DFT results

With HSE06 on r2SCAN geometries, we obtain for heavily doped SiGe (F-43m) with 3.12% substitution of Ge by Zn ([Zn] = 7.3×10²⁰ cm⁻³) (ordered alloy, periodically repeated neutral dopants, lattice constants fixed at the undoped r2SCAN values, no SOC) (remark: this method missed its lab check; the band is ill-defined at some k-points) a hole effective mass from the plasma frequency of 0.356 m_e and an intraband plasma frequency of 2.38 eV.

With HSE06 on r2SCAN+rVV10 geometries, we obtain for 2H-MoS2 (P63/mmc) with V on 3.12% of the Mo sites (5.8×10²⁰ cm⁻³) (bulk layered crystal, periodic array of neutral dopants, at the undoped r2SCAN+rVV10 lattice, no spin-orbit coupling) (remark: this method missed its lab check) a hole effective mass from the plasma frequency of 0.772 m_e and an intraband plasma frequency of 1.01 eV.